Calculated properties

Task: estimate the r²SCAN+rVV10 result for CdBiSe<sub>2</sub>Br (space group No. 12).
Answer: electron m* (∥ b) 0.17 m0, electron m* at 6° relative to the a–b plane normal 0.32 m0 and electron effective mass at 6° from the a axis 1.7 m0

Q: What does r²SCAN+rVV10 give for C12H8Cl3NO2S (space group P-1)?
A: The effective mass m<sub>n</sub>* for electrons 17° away from [10−1] is 3.3 m0, the effective mass of electrons at an angle of 18° to the crystallographic b axis is 5.7 m0 and the effective mass m<sub>n</sub>* for electrons 16° away from [1−11] is 13 m0.